First-principles data

With DD-PBE0, we obtain for interstitial H in a-InGaZnO4 cooled at a rate of 270 K ps⁻¹ (model 4 (168 atoms/cell)) (remark: a learned potential made the glass; not checked against measurements) a level depth EC − ε(+1/-1) with each charge at its own most stable site (charge -1 limited to the hydride form) of -0.34 eV and a defect level +1/-1 below EC (positive = below the CBM), with each charge state at its minimum-energy site of 0.11 eV.